{"formula": "AlTi₂N", "sg": "P6₃/mmc", "case": "MAX phase, [21̄1̄0] uniaxial tension, transverse stresses relaxed", "xc": "r²SCAN", "distance between the Al-Al neighbours that the load stretches most (at 0% tensile strain) [Å]": 2.976, "distance between the Al-Al neighbours that the load stretches most (at 1% tensile strain) [Å]": 3.006, "distance between the Al-Al neighbours that the load stretches most (at 2.5% tensile strain) [Å]": 3.051, "distance between the Al-Al neighbours that the load stretches most (at 5% tensile strain) [Å]": 3.125, "distance between the Al-Al neighbours that the load stretches most (at 7.5% tensile strain) [Å]": 3.199, "distance between the Al-Al neighbours that the load stretches most (at 10% tensile strain) [Å]": 3.274}